Compound; Space group; Case; Functional; Remark; Result
α-quartz silicon(IV) oxide; -; Ga(Si)-H(i), charge +1, spin 1/2, about C1 symmetry, nucleus: Si with 4 O at 1.58 to 1.70 Å, 1.7 Å from the atom with the most spin; r2SCAN on HSE06 geometries; "HSE06, which gave the structure, may spread the hole too far; the isotropic part lacks core polarization"; "²⁹Si isotropic hyperfine coupling constant 28.0 MHz; anisotropic part b of the silicon-29 hyperfine interaction (where A∥ = a + 2b) 0.42 MHz"
gas-phase reaction Ge(GeH3)Cl3 → GeCl3 + GeH3; -; -; a collision-limit estimate on PBE0-D3(BJ); not checked against measurements; "log10 of the upper limit to the high-pressure-limit rate constant (s⁻¹) at 200 °C -11.6; log10 of the upper limit to the high-pressure-limit rate constant (s⁻¹) at 300 °C -6.3; log10 of the upper limit to the high-pressure-limit rate constant (s⁻¹) at 400 °C -2.6"
bare W(110) slab; -; "reaction C6H18NSi2* + H2O → SiMe3(NHSiMe3) + OH* at a full inhibitor layer of hexamethyldisilazane (bound by SiMe3(NHSiMe3) → Si2C6H18N* + ½ H2; 2.0 per nm²), at a gas pressure of 10 Pa, in a 1.48 nm² simulation cell"; transition-state theory on rev-vdW-DF2//r2SCAN+rVV10; "r2SCAN+rVV10 missed its lab check on layers' densities and losses; a higher saddle may lie on the way; some of the layer's molecules broke further as it was packed"; "log10 of the backward rate constant (s⁻¹) at 250 °C 2.3; log10 of the reaction probability at 250 °C -3.9"
Pt-doped Mo(111) (one substitutional dopant, site 0.7 Å below the surface); -; -; RPBE on rescaled rev-vdW-DF2 geometries; the same calculation in rev-vdW-DF2 missed its lab check on pure metals; "E_f(Pt_Mo) with respect to solid Pt and Mo -0.62 eV; seg. energy (ref. like site at depth 5.2 Å, negative favors this site) -1.14 eV"
aqueous cleavage of the Si-N bond of Si(SiH3)(NH2)2-NHSiH3 (a cluster model of silicon-rich nitride) by F⁻; -; 1 M etchant, 3 more waters treated explicitly, associative channel; LC-ωPBE-D3(BJ)/SMD//B3LYP-D4; this method missed its lab check; "Gibbs free energy of association of the separated reactants into the reactant complex at 25 °C 28.2 kJ mol⁻¹; free energy of the Si–F bond-forming transition state TS1 relative to the isolated reactants at 25 °C 65.9 kJ mol⁻¹; free energy of intermediate 1 (adduct) at 25 °C with respect to the separated reactants 46.6 kJ mol⁻¹; Gibbs energy ΔG of the 2nd intermediate (addition complex) relative to the infinitely separated reactants at 25 °C 68.9 kJ mol⁻¹; Gibbs energy ΔG of the post-reactive complex relative to the reactants at infinite separation (25 °C) 23.8 kJ mol⁻¹"
one Rh atom on free-standing monolayer h-BN with a six-atom hole (one ring) whose 6 rim atoms each carry one H; -; -; rev-vdW-DF2 on r2SCAN+rVV10 geometries; "not checked against measurements; a trap on the path costs more to leave; leaving the opening costs more"; activation energy for penetration of the sheet from the site where it lands 0.27 eV
low-density amorphous InGaZnO4 (5.24 g/cm³); -; O atom (bonded to 2 In and 2 Zn at 1.99 to 2.25 Å), defect-free, melt-quenched sample 5; HSE06 on r2SCAN geometries; "such values missed their lab check; a learned potential made the glass"; ¹⁷O quadrupolar coupling constant C_Q -1.96 MHz
gas-phase reaction Ga(nPr)Cl2 → GaHCl2 + propene; -; -; r2SCAN-D4//PBE0-D3(BJ); the same calculation in ωB97M-V missed its lab check; single-step enthalpy barrier at 298 K 163.3 kJ mol⁻¹
gaseous CoMe(CO)3⁺; -; doublet, cation of: tricarbonyl(methyl)cobalt; PBE0-D3(BJ)//ωB97X-D3(BJ); -; quartet–doublet electronic energy gap (E_Q − E_D) 0.49 eV
bare Cu(111) slab; -; "bis(ethylcyclopentadienyl)ruthenium adsorbed on a full inhibitor layer of 2,2,6,6-tetramethyl-3,5-heptanedione (enol) (bound by Hthd → C11H19O2* + ½ H2; 1.3 per nm²), less one molecule per cell,, at a gas pressure of 10 Pa, in a 1.48 nm² simulation cell"; transition-state theory on rev-vdW-DF2//r2SCAN+rVV10; "not checked against measurements; the inhibitors move aside, over an unknown barrier; with estimated vibrations"; log10 of the equilibrium fractional coverage by the intact molecule at 250 °C, ignoring reactions -5.5
wurtzite Al0.83Sc0.17N with charge-compensating vacancies on 2.08% of cation sites and 2.08% of N sites; -; zero stress, single Al39Sc8N47 SQS, lowest-energy unconstrained switching path found, 48 f.u. reversed; r2SCAN meta-GGA; not checked against measurements; switching barrier E_b 62.5 meV per formula unit
tetragonal moly disilicide; I4/mmm; site-exchange disorder, long-range order parameter S = 0.76, with 1 fully ordered and 0 fully disordered, static lattice, directionally averaged; r2SCAN + Kubo-Greenwood on PBEsol geometries; "not checked against measurements; the true value may be far higher, owing to localization; the host has few or slow carriers, so it may be off severalfold; run without spin, though such a defect may be magnetic"; residual (zero-temperature) resistivity 435 μΩ·cm
the aqueous equilibrium [Al(C4H5O6)(H2O)4]²⁺ ⇌ [Al(C4H4O6)(H2O)4]⁺ + H⁺; -; ligand, in any protonation state: L-tartrate; r2SCAN-D4/SMD//B3LYP-D4 with 12 explicit outer waters; "the same calculation in ωB97M-V/SMD missed its lab check; the method's mean absolute error on like measurements is 2.6 log units"; pK_a at 25 °C -1.1
polar orthorhombic (Pca21) Hf0.5Zr0.5O2 with Mg on 3.12% of the cation sites and compensating vacancies on 1.56% of the O sites; -; stress-free, one quasi-random Zr16Hf15MgO63 cell, single domain, axis 1 the long one and 3 along the polarization as counted from fluorite; r2SCAN+rVV10; -; "frozen-ion piezoelectric constant e33 0.60 C/m2; internal-relaxation part of the piezoelectric stress coefficient e33 -1.94 C/m2; unrelaxed-ion elastic constant C33 433 GPa"
clean Cu(111) vs. methylated amorphous SiO2 as a proxy for SiOCH, with Si-CH3 and OH densities of 2.8 and 1.4 nm⁻²; -; "initial uptake of bis(ethylcyclopentadienyl)ruthenium after the inhibitor trichloro(propyl)silane (100 Pa; a full layer wherever it stays), partial pressure of the precursor: 10 Pa"; transition-state theory on r2SCAN+rVV10 (no better than guessing on published processes); "this method missed its lab check on sticking probabilities; first steps on ideal surfaces, not a film's selectivity; one patch of a glass that a learned potential made; the limits are for a further step that takes 1 s or no time; the slab may have a lower form; this approach missed its lab check on selectivity; uptake on Cu(111) may be too high; uptake on SiOCH may be too high"; "lower bound on log10 of the ratio of uptake rates, Cu(111) to SiOCH, at 150 °C 8.2; upper limit of log10(R_Cu(111)/R_SiOCH) for uptake at 150 °C 12.1"
Co(CO)(ads) → Co(ads) + CO(ads) on Co(0001); -; -; RPBE//rev-vdW-DF2; the top lies below the separated reactants or products; activation energy from the adsorbed reactant -0.03 eV
amorphous Al2O3 surface at a coverage of 7.2 OH per nm²; -; "C atom (in C6H19AlN3; bonded to 3 H and N; C-N 1.45 Å; one of 4 alike) of reacted Al(NMe2)3 (turned into C6H19AlN3 (with H from the slab, on Al and O)), adsorbate coverage of 0.90 per nm²"; r2SCAN+rVV10; "one small patch, and a learned potential made the glass; the surface is metastable, as it has a lower form; other products may be lower"; "d_min(C–H) 1.09 Å; maximum C–H bond length 1.11 Å; height above the topmost non-hydrogen atom of the adsorbate-free surface 2.4 Å"
the gas-phase dissociation SCl → S + Cl; -; -; r2SCAN-D4//ωB97X-D3(BJ); not checked against measurements; energy required to break the bond at T = 0 K 3.08 eV
the gas-phase dissociative ionization e⁻ + Co(SiCl3)(CO) → Co(SiCl3) + CO⁺ + 2 e⁻; -; -; PBE0-D3(BJ)//ωB97X-D3(BJ); not checked against measurements; 0 K thermochemical threshold energy 15.48 eV
Pt2 cluster on freestanding monolayer MoS2 with one in 16 top S atoms missing; -; unreacted on the surface; r2SCAN+rVV10; "this method missed its lab check; only one of the forms has an atom in the vacancy; a much lower form may have been missed; the flat form isn't level"; energy of the heaped or upright form less the flat-lying form 3.30 eV
bare NiAl(110); -; "O atom (in OS; bonded to S, and to Al of the surface) of reacted SOCl2 (split into OS (on Al and Ni) and 2 × Cl (on Al and Ni)), coverage 1.08 per nm²"; r2SCAN+rVV10; other products may be lower; "internuclear distance of the oxygen-sulfur bond 1.65 Å; adsorbate–substrate bond distance d(O–Al) 1.79 Å; height above the topmost non-hydrogen atom of the adsorbate-free surface 1.8 Å"
polar orthorhombic (Pca21) HfO2 with Ba on 3.12% of the cation sites and compensating vacancies on 1.56% of the O sites; -; (111) film, +1% biaxial strain, Hf31BaO63 SQS cell, homogeneous polarization switching with polar and spacer layers interchanged; r2SCAN meta-GGA; "the same calculation in r2SCAN+rVV10 missed its lab check; real films switch at far lower fields"; "forward-switching intrinsic E_c, from the steepest gradient of the energy–polarization path 11.5 MV/cm; intrinsic coercive field from max. dE/dP along the path, backward switching 9.6 MV/cm"
tetragonal Ca5Hg3 intermetallic; I4/mcm; r²SCAN geometry; r2SCAN + SOC + Boltzmann transport with a constant mean free path; not checked against measurements; "relative resistivity change in a transverse magnetic field (orbital effect, averaged over three axes, B times mean free path of 100 T nm) 4.5 %; relative resistivity change in a transverse magnetic field (orbital effect, averaged over three axes, B times mean free path of 1000 T nm) 85 %; orbital Δρ/ρ (B ∥ I, three-axis average, Bℓ = 100 T nm) 1.5 %; orbital Δρ/ρ (B ∥ I, three-axis average, Bℓ = 1000 T nm) 20 %"
gas-phase dissociative ionization e⁻ + ZnEt(NEtMe) → Zn(NEtMe) + C2H5⁺ + 2 e⁻; -; -; r2SCAN-D4//ωB97X-D3(BJ); not checked against measurements; 0 K thermochemical threshold energy 11.05 eV
the gas-phase reaction PtI → Pt + I; -; -; a collision-limit estimate on PBE0-D3(BJ); "not checked against measurements; spin-orbit coupling is treated only roughly; a ground state's spin is unsure"; "log10 of the upper limit to the high-pressure-limit rate constant (s⁻¹) at 200 °C -10.9; log10 of the upper limit to the high-pressure-limit rate constant (s⁻¹) at 300 °C -6.4; log10 of the upper limit to the high-pressure-limit rate constant (s⁻¹) at 400 °C -3.3"
F_O in amorphous In-Ga oxide (In:Ga = 2:1); -; O site originally coordinated by two Ga at 1.87 and 1.89 Å and two In at 2.41 and 2.47 Å; HSE06 hybrid DFT; "a learned potential made the glass; not checked against measurements; one site in one model"; "energy of the oxygen vacancy filling reaction with half a molecule of F2 (defect charge 0 unfilled and +1 filled, Fermi level at the conduction band minimum, negative if favoured) -4.37 eV; energy of the oxygen vacancy filling reaction with half a molecule of F2 (defect charge +2 unfilled and +1 filled, Fermi level at the conduction band minimum, negative if favoured) -3.78 eV"
fluorinated monoclinic ZrO2(-111), with 18.0 F per nm²; -; etch step HF(g) → F (on 1 Zr) + H (on 1 O) (HF splitting its H-F bond, starting over Zr and O), 1.33 nm² surface cell; r2SCAN+rVV10; the surface is metastable, as it has a lower form; scissile F–H bond length in the transition structure 1.46 Å
unmodified gold (111); -; ordered monolayer of the thiol C12H26S (R-SH → RS* + ½ H2, R = dodecyl), grafting density 4.58 molecules/nm², 1 per simulation cell; rev-vdW-DF2; "without the metal adatoms that real thiolates bind; without the herringbone reconstruction"; "number of gauche defects in the tails 0 per cell; mean number of surface anchoring bonds 2 per molecule; average S–Au bond length (molecule–surface) 2.49 Å"
zinc-blende gallium monoarsenide; F-43m; Sn(Ga), q = +1, n_def = 1 × 10²⁰ cm⁻³, no scattering by free carriers; HSE06 (partly with r2SCAN force constants) + T-matrix and Boltzmann transport; the same calculation in r2SCAN missed its lab check on dopants that give free carriers; phonon thermal conductivity at 300 K with the defect's mass mismatch but unchanged force constants 38.3 W/mK
orthorhombic Al2NiSc intermetallic; Cmcm; (010) single crystal, transport along [100], fully diffuse surface scattering (p = 0); r2SCAN + a Boltzmann size-effect model; "not checked against measurements; its bulk resistivity comes from a calculation that missed its lab check"; "thin-film resistivity at 295 K and 5 nm thickness 15.9 μΩ·cm; thin-film resistivity at 295 K and 10 nm thickness 13.7 μΩ·cm; thin-film resistivity at 295 K and 20 nm thickness 12.4 μΩ·cm"
crystalline RhF6; -; molecular crystal, space group Pnma, 4 formula units per primitive cell, hypothetical packing copied from the Ir analogue; r2SCAN-D4//rev-vdW-DF2; the same calculation in rev-vdW-DF2 missed its lab check on differences between like compounds; "sublimation energy at 0 K without ZPE 45.8 kJ mol⁻¹; ΔH_sub(298 K) 40.8 kJ mol⁻¹; van der Waals (D4) contribution to the static-lattice sublimation energy 22.5 kJ mol⁻¹"
the gas-phase reaction RhBr3 + NH3 → RhBr2(NH2) + HBr; -; -; ωB97M(2)//PBE0-D3(BJ); "not checked against measurements; a ground state's spin is unsure"; ΔH_298K for the reaction 38.3 kJ mol⁻¹